DFT results

r2SCAN+rVV10 gives non-crystalline 78.8SiO2-21.2Al2O3 (mol%) (remark: a learned potential made the glass) a density (d) of 2.412 g/cm3, a Young modulus of 83.6 GPa, an average cation CN of 4.07, an average bond distance of 1.678 Å and a formation energy per atom of -3.00 eV atom⁻¹.
r2SCAN+rVV10 gives amorphous Si16Te50Se34 (remark: a learned potential made the glass) a density (d) of 4.644 g/cm3, a Young modulus of 15.8 GPa, an average number of nearest neighbors per atom of 2.39, an average bond distance of 2.523 Å and a formation energy per atom of -0.108 eV atom⁻¹.
r2SCAN with HSE06's shift gives amorphous Sb35As5Se35Te25 (remark: a learned potential made the glass; this method failed a lab check: Tauc gap, between like materials) a theoretical optical band gap (Tauc) of 0.980 eV.
r2SCAN+rVV10 gives non-crystalline 65.9SiO2-17.6La2O3-16.5TiO2 (mol%) (remark: a learned potential made the glass) a density (d) of 3.966 g/cm3, a Young modulus of 76.4 GPa, an average cation CN of 5.17, an average bond distance of 2.054 Å and a formation energy per atom of -3.28 eV atom⁻¹.
r2SCAN+rVV10 gives non-crystalline Ge37As22Sb11Te30 (remark: a learned potential made the glass) a density (d) of 5.467 g/cm3, a Young modulus of 33.9 GPa, an average number of nearest neighbors per atom of 3.12, an average bond distance of 2.627 Å and a formation energy per atom of 0.0893 eV atom⁻¹.
r2SCAN with HSE06's shift gives non-crystalline Ge40S48Se12 (remark: a learned potential made the glass) a refractive index n at λ = 1550 nm of 2.508.
r2SCAN+D3 gives non-crystalline Ge25As24S51 (remark: a learned potential made the glass) a theoretical E_gap (excl. tail states) of 1.89 eV.
r2SCAN+rVV10 gives non-crystalline Si0.41Y0.32Al0.27O1.24N0.31 (remark: a learned potential made the glass) a density (d) of 3.696 g/cm3, a Young modulus of 120 GPa, an average cation CN of 4.91, an average bond distance of 1.989 Å and a formation energy per atom of -2.93 eV atom⁻¹.
DFT (r2SCAN) predicts that non-crystalline H37Si30N23O10 (2.432 g/cm3) (remark: a learned potential made the glass) has a static dielectric constant of 6.46.
DFT (r2SCAN) predicts that a-Fe60Co20B15Ta5 (remark: a learned potential made the glass) has a density (d) of 8.408 g/cm3, an average number of nearest neighbors per atom of 12.4, an average bond distance of 2.515 Å and a formation energy per atom of 0.0375 eV atom⁻¹.
r2SCAN+rVV10 predicts that non-crystalline 50ZnO-22GeO2-17WO3-11SiO2 (mol%) (remark: a learned potential made the glass) has a density (d) of 5.218 g/cm3, a Young modulus of 71.2 GPa, an average cation CN of 4.42, an average bond distance of 1.878 Å and a formation energy per atom of -1.97 eV atom⁻¹.
DFT (r2SCAN) predicts that non-crystalline Si39Ge21Te40 (remark: a learned potential made the glass) has a static dielectric constant of 18.8.
r2SCAN with HSE06's shift predicts that non-crystalline 60HfO2-40TiO2 (mol%) (remark: a learned potential made the glass) has a theoretical optical band gap (Tauc) of 4.30 eV and a refractive index n at λ = 633 nm of 2.201.
DFT (r2SCAN) gives non-crystalline 76.3ZnO-20.6WO3-3.1Ga2O3 (mol%) (remark: a learned potential made the glass) a static dielectric constant of 12.5.
r2SCAN+rVV10 predicts that non-crystalline 40Ta2O5-20Bi2O3-40TiO2 (mol%) (remark: a learned potential made the glass) has a density (d) of 7.318 g/cm3, a Young modulus of 85.2 GPa, an average cation CN of 5.80, an average bond distance of 2.063 Å and a formation energy per atom of -2.77 eV atom⁻¹.
r2SCAN with HSE06's shift predicts that non-crystalline Si20Ge14Se50S16 (remark: a learned potential made the glass) has a refractive index n at λ = 1550 nm of 2.173.
r2SCAN with HSE06's shift gives amorphous Si75P25 oxide (remark: a learned potential made the glass) a theoretical optical band gap (Tauc) of 7.96 eV and a refractive index n at λ = 633 nm of 1.470.
r2SCAN with HSE06's shift gives non-crystalline As40Te33Se27 (remark: a learned potential made the glass; this method failed a lab check: Tauc gap, between like materials) a theoretical optical band gap (Tauc) of 0.968 eV.
hybrid DFT (HSE06) gives amorphous Al40.5Mg36Si13.5Ti10 oxide (remark: a learned potential made the glass) a theoretical band gap including tail states of 4.63 eV.
r2SCAN+rVV10 gives non-crystalline 85.9ZnO-8.7Ga2O3-5.4HfO2 (mol%) (remark: a learned potential made the glass) a density (d) of 5.731 g/cm3, a Young modulus of 95.6 GPa, an average cation CN of 4.25, an average bond distance of 1.968 Å and a formation energy per atom of -1.77 eV atom⁻¹.
DFT (r2SCAN) predicts that amorphous Al43B29Si28 oxide (remark: a learned potential made the glass) has a static dielectric constant of 5.36.
r2SCAN+rVV10 predicts that non-crystalline Si0.79Zr0.12Al0.09O0.82N0.757 (remark: a learned potential made the glass) has a density (d) of 3.157 g/cm3, a Young modulus of 150 GPa, an average cation CN of 4.21, an average bond distance of 1.779 Å and a formation energy per atom of -2.06 eV atom⁻¹.
r2SCAN+rVV10 gives non-crystalline As12Te50S38 (remark: a learned potential made the glass) a density (d) of 4.538 g/cm3, a Young modulus of 16.2 GPa, an average number of nearest neighbors per atom of 2.24, an average bond distance of 2.530 Å and a formation energy per atom of 0.0811 eV atom⁻¹.
DFT (r2SCAN) predicts that non-crystalline 61Al2O3-27La2O3-12Nb2O5 (mol%) (remark: a learned potential made the glass) has a static dielectric constant of 15.3.